Simulation summary

beta-trisilicon tetranitride, interstitial H atom adjacent to a Si-on-N antisite defect, charge +1, spin 1/2, on the N site with 3 Si at a mean 1.74 Å, about Cs symmetry, nucleus: N with 3 Si at 1.75 to 1.77 Å, 2.57 Å from the atom with the most spin, mean of 2 alike by hybrid DFT (HSE06) (remark: this charge is never the stable one) → ¹⁴N isotropic hyperfine coupling constant 26.8 MHz, ¹⁴N anisotropic hyperfine constant b (A∥ = a + 2b) 6.41 MHz, CQ(¹⁴N) -1.86 MHz, asymmetry of the EFG tensor 0.53, Voronoi spin population of the atom 0.122 electrons, integrated s spin density inside the atomic PAW sphere 0.010 electrons
aluminium nitride, interstitial C atom, charge 0, spin 1, about Cs symmetry, nucleus: N with 4 Al at 1.86 to 1.90 Å, 2.98 Å from the atom with the most spin, mean of 2 alike by r²SCAN on HSE06 geometries (remark: the ground state is unsure; in a test radical the isotropic part was over 25% off the all-electron value) → ¹⁴N isotropic hyperfine coupling constant 5.14 MHz, ¹⁴N anisotropic hyperfine constant b (A∥ = a + 2b) 0.84 MHz